First-principles data

| Crystal | Space group | System | Theory | Remark | Result |
|---|---|---|---|---|---|
| anti-Ruddlesden-Popper Ca4Sb2O | I4/mmm | interstitial O | r2SCAN+rVV10 with HSE06 band edges | further charges may be stable | transition level (0/-2) above E_v 0.80 eV; transition level (0/-2) below E_c 0.74 eV |
| Ca4Si2O7F2 | P21/c | F on O's site, site 4e at 0.3 0.54 0.84 | hybrid DFT (HSE06) | - | transition level (+1/-1) above E_v 5.14 eV; transition level (+1/-1) below E_c 1.32 eV |
| β-ZnC₂O₄ | - | H interstitial (Hᵢ) | DD-RSH-CAM | - | transition level (+1/-1) above E_v 4.94 eV; transition level (+1/-1) below E_c 2.85 eV |
| ThNBr | P4/nmm | interstitial N (Nᵢ) | r2SCAN+rVV10 with HSE06 band edges | further charges may be stable | transition level (+1/-1) above E_v 1.40 eV; transition level (+1/-1) below E_c 2.23 eV; transition level (-1/-3) above E_v 3.31 eV; transition level (-1/-3) below E_c 0.31 eV |
| CsCa(N₃)₃·H₂O | P-1 | N vacancy (VN), on the 2i (0.04, 0.82, 0.45) site | DD-RSH-CAM | - | donor level (+1/0) above E_v 4.93 eV; donor level (+1/0) below E_c 2.71 eV; acceptor level (0/-1) above E_v 6.07 eV; acceptor level (0/-1) below E_c 1.57 eV; double acceptor level (-1/-2) above E_v 7.04 eV; double acceptor level (-1/-2) below E_c 0.60 eV |
| α-Si3N4 | P31c | interstitial P | DD-RSH-CAM | further charges may be stable | triple donor level (+3/+2) above E_v 1.43 eV; triple donor level (+3/+2) below E_c 5.87 eV; double donor level (+2/+1) above E_v 2.57 eV; double donor level (+2/+1) below E_c 4.73 eV; donor level (+1/0) above E_v 3.15 eV; donor level (+1/0) below E_c 4.14 eV |
| Be₂Si₂AsP₃ | C2 | Nb-for-Si substitution (NbSi) | DD-RSH-CAM | - | donor level (+1/0) above E_v 0.49 eV; donor level (+1/0) below E_c 1.26 eV; acceptor level (0/-1) above E_v 1.37 eV; acceptor level (0/-1) below E_c 0.38 eV |
| Si₂(CN₂)N₂ | Aea2 | Ta-for-C substitution (TaC) | r2SCAN with HSE06 band edges | further charges may be stable | donor level (+1/0) above E_v 3.16 eV; donor level (+1/0) below E_c 2.61 eV; acceptor level (0/-1) above E_v 3.48 eV; acceptor level (0/-1) below E_c 2.30 eV; transition level (-1/-3) above E_v 4.32 eV; transition level (-1/-3) below E_c 1.46 eV |